Heusler ScPd2Al in Fm-3m; r2SCAN meta-GGA (remark: metallic, and in good metals electrons carry most of the heat); electronic thermal conductivity from the Wiedemann–Franz law at 300 K 37 W/mK; B/G ratio 3.27; longitudinal acoustic velocity 5.20 km s⁻¹; transverse wave speed cT 2.42 km s⁻¹; average elastic wave velocity vm 2.73 km s⁻¹; Debye characteristic temperature 323 K; minimum lattice thermal conductivity 0.88 W/mK
AlTi₆C₄ in Cmcm; r2SCAN meta-GGA (remark: metallic, and in good metals electrons carry most of the heat); electronic thermal conductivity from the Wiedemann–Franz law at 300 K 25 W/mK; B/G ratio 1.39; longitudinal acoustic velocity 9.08 km s⁻¹; transverse wave speed cT 5.51 km s⁻¹; average elastic wave velocity vm 6.09 km s⁻¹; Debye characteristic temperature 790 K; minimum lattice thermal conductivity 2.1 W/mK
AlWV in P3m1; r2SCAN meta-GGA (remark: metallic, and in good metals electrons carry most of the heat); electronic thermal conductivity from the Wiedemann–Franz law at 300 K 53 W/mK; B/G ratio 2.11; longitudinal acoustic velocity 5.85 km s⁻¹; transverse wave speed cT 3.16 km s⁻¹; average elastic wave velocity vm 3.52 km s⁻¹; Debye characteristic temperature 428 K; minimum lattice thermal conductivity 1.1 W/mK
ScLaSe₂ in R-3m; r2SCAN meta-GGA (remark: metallic, and in good metals electrons carry most of the heat); electronic thermal conductivity from the Wiedemann–Franz law at 300 K 23 W/mK; B/G ratio 2.14; longitudinal acoustic velocity 4.67 km s⁻¹; transverse wave speed cT 2.50 km s⁻¹; average elastic wave velocity vm 2.80 km s⁻¹; Debye characteristic temperature 288 K; minimum lattice thermal conductivity 0.64 W/mK
InZr₂N in R-3m; r2SCAN meta-GGA (remark: metallic, and in good metals electrons carry most of the heat); electronic thermal conductivity from the Wiedemann–Franz law at 300 K 24 W/mK; B/G ratio 1.80; longitudinal acoustic velocity 5.73 km s⁻¹; transverse wave speed cT 3.23 km s⁻¹; average elastic wave velocity vm 3.60 km s⁻¹; Debye characteristic temperature 413 K; minimum lattice thermal conductivity 1.0 W/mK
PdGaO2 in P63/mmc; r2SCAN meta-GGA (remark: metallic, and in good metals electrons carry most of the heat); electronic thermal conductivity from the Wiedemann–Franz law at 300 K 130 W/mK; B/G ratio 2.38; longitudinal acoustic velocity 6.22 km s⁻¹; transverse wave speed cT 3.23 km s⁻¹; average elastic wave velocity vm 3.61 km s⁻¹; Debye characteristic temperature 480 K; minimum lattice thermal conductivity 1.4 W/mK
ordered NiRhAs₀.₅P₀.₅ in P4mm; r2SCAN meta-GGA (remark: metallic, and in good metals electrons carry most of the heat); carrier thermal conductivity LσT at 300 K calculated with PBEsol 49 W/mK; B/G ratio 2.73; longitudinal acoustic velocity 5.86 km s⁻¹; transverse wave speed cT 2.90 km s⁻¹; average elastic wave velocity vm 3.26 km s⁻¹; Debye characteristic temperature 418 K; minimum lattice thermal conductivity 1.2 W/mK
SnAgSr in Imm2; r2SCAN meta-GGA (remark: metallic, and in good metals electrons carry most of the heat); electronic thermal conductivity from the Wiedemann–Franz law at 300 K 16 W/mK; B/G ratio 1.63; longitudinal acoustic velocity 3.65 km s⁻¹; transverse wave speed cT 2.12 km s⁻¹; average elastic wave velocity vm 2.35 km s⁻¹; Debye characteristic temperature 232 K; minimum lattice thermal conductivity 0.48 W/mK
Ga₂CoMn in P4/mmm; r2SCAN meta-GGA (remark: metallic, and in good metals electrons carry most of the heat); carrier thermal conductivity LσT at 300 K calculated with PBEsol 80 W/mK; B/G ratio 1.70; longitudinal acoustic velocity 5.03 km s⁻¹; transverse wave speed cT 2.89 km s⁻¹; average elastic wave velocity vm 3.21 km s⁻¹; Debye characteristic temperature 409 K; minimum lattice thermal conductivity 1.1 W/mK
TiMo5 in C2/m; r2SCAN meta-GGA (remark: metallic, and in good metals electrons carry most of the heat); electronic thermal conductivity from the Wiedemann–Franz law at 300 K 96 W/mK; B/G ratio 2.38; longitudinal acoustic velocity 6.38 km s⁻¹; transverse wave speed cT 3.31 km s⁻¹; average elastic wave velocity vm 3.70 km s⁻¹; Debye characteristic temperature 441 K; minimum lattice thermal conductivity 1.2 W/mK
MgCa₂Sr₂ in I4/mmm; r2SCAN meta-GGA (remark: metallic, and in good metals electrons carry most of the heat); electronic thermal conductivity from the Wiedemann–Franz law at 300 K 33 W/mK; B/G ratio 2.33; longitudinal acoustic velocity 3.53 km s⁻¹; transverse wave speed cT 1.85 km s⁻¹; average elastic wave velocity vm 2.06 km s⁻¹; Debye characteristic temperature 175 K; minimum lattice thermal conductivity 0.33 W/mK
SrGaSi in P-6m2; r2SCAN meta-GGA (remark: metallic, and in good metals electrons carry most of the heat); electronic thermal conductivity from the Wiedemann–Franz law at 300 K 3.4 W/mK; B/G ratio 1.28; longitudinal acoustic velocity 5.29 km s⁻¹; transverse wave speed cT 3.28 km s⁻¹; average elastic wave velocity vm 3.61 km s⁻¹; Debye characteristic temperature 374 K; minimum lattice thermal conductivity 0.79 W/mK